Simulation summary

| crystal | symmetry | case | functional | off-diagonal share of the phonon thermal conductivity at room temperature from r2SCAN Boltzmann transport with one atomic species assigned a different mass [%] | four-phonon contribution to the total scattering rate of heat-carrying phonons at room temperature with one element's mass modified (BTE, r2SCAN) [%] | phonon MFP at 50% κ_L accumulation at room temperature from the r2SCAN BTE with the atomic mass of one element modified [nm] | lattice thermal conductivity along the a axis at room temperature from the Boltzmann transport equation in r2SCAN with the atomic mass of one element changed [W m-1 K-1] | κ_L along b at room temperature (r2SCAN, phonon BTE, modified mass for one element) [W m-1 K-1] | κ_L along c at room temperature (r2SCAN BTE, mass of one atomic species changed) [W m-1 K-1] |
|---|---|---|---|---|---|---|---|---|---|
| Cu2Al2TeSe3 | C2 | temperature: 300, mass of: Al, mass: 69.0 | Boltzmann equation in r2SCAN+rVV10, with Al's mass set to 69 | 1.37 | 14.7 | 198.9 | 7.35 | 6.50 | 6.97 |
| ordered ZnSnSb0.5P1.5 | C2 | temperature: 300, mass of: Sb, mass: 31.0 | Boltzmann equation in r2SCAN+rVV10, with Sb's mass set to 31 | 0.29 | 16.7 | 368.1 | 28.88 | 26.05 | 28.95 |
| magnesium antimonate | P4_2/mnm | temperature: 300, grain: 50, mass of: Sb, mass: 209.0 | Boltzmann equation in r2SCAN, with Sb's mass set to 209 | 0.95 | 2.5 | 142.7 | 27.15 | 27.15 | 30.93 |
| BaMgO2 | P3121 | temperature: 300, mass of: Mg, mass: 137.0 | Boltzmann equation in r2SCAN, with Mg's mass set to 137 | 6.19 | 6.2 | 50.4 | 3.37 | 3.37 | 4.33 |
| LuSbS3 | P2_1/m | temperature: 300, mass of: Lu, mass: 45.0 | Boltzmann equation in r2SCAN+D4, with Lu's mass set to 45 | 3.66 | 4.1 | 51.9 | 4.81 | 8.28 | 1.04 |
| MgHgTe2 | I-42d | temperature: 300, mass of: Mg, mass: 200.6 | Boltzmann equation in r2SCAN, with Mg's mass set to 200.6 | 7.20 | 36.0 | 37.0 | 1.13 | 1.13 | 1.17 |
| sulvanite-type Cu3TaS4 | P-43m | temperature: 300, mass of: Ta, mass: 112.4 | Boltzmann equation in r2SCAN, with Ta's mass set to 112.4 | 2.43 | 10.1 | 63.2 | 4.67 | 4.67 | 4.67 |
| strontium lutetium oxide | Cmcm | temperature: 300, mass of: Sr, mass: 40.1 | Boltzmann equation in r2SCAN, with Sr's mass set to 40.1 | 3.65 | 6.4 | 27.8 | 12.85 | 6.79 | 6.24 |
| KAuSe2 | P4/mbm | temperature: 300, mass of: K, mass: 133.0 | Boltzmann equation in r2SCAN, with K's mass set to 133 | 3.80 | 16.8 | 10.1 | 0.56 | 0.56 | 4.35 |
| BeAg2SiS4 | I-4 | temperature: 300, mass of: Be, mass: 65.4 | Boltzmann equation in r2SCAN, with Be's mass set to 65.4 | 11.07 | 32.0 | 15.4 | 1.21 | 1.21 | 0.98 |
| Al2BeTe4 | I-4 | temperature: 300, mass of: Al, mass: 69.7 | Boltzmann equation in r2SCAN, with Al's mass set to 69.7 | 0.56 | 6.8 | 108.5 | 8.13 | 8.13 | 8.37 |
| Pb2CaO3 | Pnma | temperature: 300, mass of: Pb, mass: 118.7 | Boltzmann equation in r2SCAN+rVV10, with Pb's mass set to 118.7 | 4.16 | 9.0 | 50.5 | 7.28 | 1.63 | 4.43 |
| chalcopyrite lithium aluminum ditelluride | - | temperature: 300, mass of: Li, mass: 64.0 | Boltzmann equation in r2SCAN+rVV10, with Li's mass set to 64 | 2.20 | 14.4 | 79.4 | 3.42 | 3.42 | 4.08 |
| scandium carbodiimide | R-3c | temperature: 300, mass of: Sc, mass: 114.8 | Boltzmann equation in r2SCAN, with Sc's mass set to 114.8 | 8.23 | 34.2 | 19.2 | 3.69 | 3.69 | 5.99 |
| ordered Mg0.5Hg0.25Cd0.25Se | I-42m | temperature: 300, mass of: Hg, mass: 65.4 | Boltzmann equation in r2SCAN+rVV10, with Hg's mass set to 65.4 | 4.11 | 31.1 | 27.8 | 3.52 | 3.52 | 2.50 |
| pyrochlore Pt2Dy2O7 | - | temperature: 300, mass of: Pt, mass: 118.7 | Boltzmann equation in r2SCAN, with Pt's mass set to 118.7 | 2.98 | 4.3 | 216.3 | 14.19 | 14.19 | 14.19 |